Calculated properties

compound  space group  case  functional  remark  result
Pt3NiAl4  R3  ε_biax = +1% in the (0001) plane  DFT (r2SCAN)  -  density of states within about 0.2 eV of the Fermi level 0.184 states/eV per atom; energy relative to the unstrained cell 2.864 meV/atom; mean in-plane stress, positive in tension 3.185 GPa
CoNiSn2  Pmm2  +2.4% uniaxial strain parallel to [100]  DFT (LDA)  -  net magnetic moment 0.1 μB per atom
WMoO6  P2_1  -  DFT-PBE  -  computed band gap 1.3 eV
Ta2NbC3  P-62c  -  PET-OMat-S (machine-learned potential)  -  elastic constant C44 121.7 GPa
Mg3ZnO4  Cmmm  ε_biax = +1.2% in the (001) plane  DFT-PBE  -  static dielectric constant 16
TiGe  F-43m  -  WC  -  computed band gap 0.2 eV
hessite (Ag2Te)  -  -  DFT (r2SCAN)  -  shortest distance from Ag to another atom 2.847 Å
MgCdZrGeO6  R3  -  DFT-PBE  doubtful: it includes the strain energy of another functional's geometry  formation energy -2.2 eV per atom
Mg2Cd4ZnSe7  R3m  +2% uniaxial strain along [0001]  DFT-PBEsol  -  computed smallest direct gap 0.785 eV
Fe7Co4Ni3  P4mm  -  DFT-PBEsol  -  lattice constant a 2.862 Å; lattice constant c 18.75 Å; density 8.681 g/cm³; mean distance to the nearest neighbour 2.422 Å; shortest distance from Ni to its first shell of neighbours 2.408 Å; longest distance from Ni to its first shell of neighbours 2.862 Å
SnSeTe  P6_3mc  -  r2SCAN+rVV10  -  formation energy -0.1 eV per atom
MnFePt3Ni3  P-4m2  -  SevenNet-l3i5 (machine-learned potential)  -  elastic constant C44 86.21 GPa; Poisson's ratio (Hill average) 0.364; longitudinal speed of sound in a polycrystal 4.858 km/s; transverse speed of sound in a polycrystal 2.248 km/s; elastic Debye temperature 323.4 K